Calculated properties

According to r2SCAN+rVV10, Lu2Ti2O7(110) grown on RbI(110), coincidence cell 2 has a work of separation of 0.472 J/m², a shortest distance across of 2.81 Å and an interface dipole of 0.0831 eV.
At the r2SCAN+rVV10 with HSE06 band edges level, PdSe(100) with a Li3N(10-10) overlayer shows a valence offset (film less substrate) of 0.0308 eV and a conduction offset (film less substrate) of 1.13 eV.
At the r2SCAN+rVV10 with HSE06 band edges level, TmAu(111) on a RuSe2(100) substrate (remark: this method failed a lab check: a barrier's change between two metals on one substrate; 4f levels left out) shows an electron barrier of 0.0737 eV and a hole barrier of 1.15 eV.
At the r2SCAN+rVV10 level, Mg(0001) grown on Bi2TeO5(100) (remark: this method failed a lab check: work of separation) shows a work of separation of 0.674 J/m².
At the r2SCAN meta-GGA level, FeCo2Sn3 (Pmma, No. 51) shows a bulk modulus of 102 GPa.
At the r2SCAN+rVV10 level, BeS(110) grown on ZrOS(100), coincidence cell 2 shows a work of separation of 0.795 J/m², a shortest distance across of 1.55 Å and an interface dipole of -0.162 eV.
According to r2SCAN with HSE06 band edges, the TiSi2/InGaAs2(110) contact (remark: this method failed a lab check: a barrier's change between two contacts on one III–V crystal; this method failed a lab check: a barrier's change between two nitrides or other such compounds on Si or Ge) has an electron barrier of -0.141 eV and a hole barrier of 0.660 eV.
At the r2SCAN+rVV10 with HSE06 band edges level, Fm-3m Pb(111) on P-4m2 HgCdTe2(100) [zincblende (110)], fit 2 (remark: this method failed a lab check: a barrier's change between two metals on one substrate) shows an electron barrier of -0.0144 eV and a hole barrier of 0.447 eV.
According to r2SCAN+rVV10, Sc2ZrTe4 (C2/m, No. 12) has a density of 5.82 g/cm³, an energy above competing phases of 30 meV/atom, a cohesive energy of 4.80 eV/atom and a states at Fermi level of 0.23 per eV per atom.
According to r2SCAN+rVV10, Pnma PdSi(011) on F-43m GaP(100) (remark: this method failed a lab check: work of separation) has a work of separation of 1.75 J/m².
At the r2SCAN+rVV10 level, PtCoO2(01-12) grown on Y2BiO2(001), coincidence cell 2 shows a work of separation of 2.98 J/m², a shortest distance across of 2.34 Å and a contact potential of 0.980 eV.
At the r2SCAN+rVV10 level, OsSb2(010) grown on CuInO2(01-12) shows a work of separation of 1.22 J/m², a shortest distance across of 2.38 Å and an interface dipole of 0.393 eV.
At the r2SCAN+rVV10 level, the single-layer GeSe/VSe2 interface shows a unrelaxed work of separation of 0.374 J/m², a spacing of 3.21 Å, a work function of the contact of 5.24 eV and a change of vacuum level on adding the sheet of -0.242 eV.
At the DFT (PBEsol) level, K2HfO3 (Pnma) shows a formation energy of -2.54 eV/atom.
According to r2SCAN+rVV10, ScSi(010) grown on Hf(0001), coincidence cell 2 has a work of separation of 2.64 J/m², a shortest distance across of 2.85 Å and a contact potential of -1.90 eV.
At the r2SCAN+rVV10 level, a vertical InSe/MoSe2 heterostructure of monolayers shows a binding energy of 14.1 meV/Å², a spacing of 3.52 Å and an interface dipole of 0.0161 eV.
According to r2SCAN+rVV10 with HSE06 band edges, the single-layer PtSe2/Rh(100) interface (remark: the sheet didn't stay whole; this method failed a lab check: a barrier's change between two contacts, against spectra) has an electron barrier of 1.11 eV and a hole barrier of 0.634 eV.
According to r2SCAN+rVV10, Fd-3m C(100) on Fm-3m RbCl(100) has a shortest distance across of 3.16 Å.
At the r2SCAN+rVV10 level, P-4m2 InGaSb2(100) [zincblende (110)] on F-43m SiC(110) shows a work of separation of 1.75 J/m², a shortest distance across of 2.04 Å and an interface dipole of -0.709 eV.
At the r2SCAN+rVV10 with HSE06 band edges level, Ti5Se4(100) on an AlGaN2(010) [wurtzite (10-10)] substrate (remark: this method failed a lab check: a barrier's change between two metals on one substrate) shows an electron barrier of 2.13 eV and a hole barrier of 2.26 eV.
At the r2SCAN+rVV10 with HSE06 band edges level, Li3NbO4(110) with a CdGeAs2(110) overlayer shows a valence offset (film less substrate) of 3.79 eV and a conduction offset (film less substrate) of -1.24 eV.
According to r2SCAN with HSE06 band edges, Sb on AlAs(001) (remark: this method failed a lab check: a barrier's change between two contacts on one III–V crystal; this method failed a lab check: a barrier's change between two nitrides or other such compounds on Si or Ge) has an electron barrier of 0.622 eV and a hole barrier of 1.37 eV.
According to r2SCAN+rVV10, Ca(110) grown on monoclinic Al2O3(100) has a shortest distance across of 2.47 Å and an interface dipole of 0.581 eV.
At the r2SCAN+rVV10 level, SrO(100) grown on ZnTiO3(0001) shows a work of separation of 1.22 J/m², a shortest distance across of 1.91 Å and an interface dipole of -0.808 eV.
According to r2SCAN+rVV10, VN(100) grown on SrS2(112) has a shortest distance across of 2.47 Å and an interface dipole of 0.635 eV.
At the r2SCAN+rVV10 level, Pb(111) grown on ZnTiO3(0001), coincidence cell 3 shows a shortest distance across of 2.46 Å and an interface dipole of -0.482 eV.
According to r2SCAN+rVV10, Ba3SnO(110) grown on Li3Sb(110) has a shortest distance across of 2.89 Å and an interface dipole of -1.56 eV.
According to r2SCAN+rVV10, Fm-3m Au(100) on Pm-3m RbCaF3(100) has a shortest distance across of 2.62 Å and an interface dipole of 1.00 eV.
According to r2SCAN meta-GGA, monoclinic perovskite BiScO3 has a formation energy of -2.54 eV/atom.
At the r2SCAN+rVV10 level, ScAl3(100) grown on Lu2Si2O7(110) shows a shortest distance across of 2.20 Å and an interface dipole of 0.820 eV.
At the r2SCAN+rVV10 level, K(111) grown on V2AlC(0001) shows a work of separation of 1.10 J/m², a shortest distance across of 3.01 Å and a contact potential of -2.62 eV.
At the r2SCAN+rVV10 with HSE06 band edges level, P-4m2 AlInAs2(112) [zincblende (110)] on P63/mmc WSe2(0001) shows a valence offset (film less substrate) of -0.121 eV and a conduction offset (film less substrate) of -0.138 eV.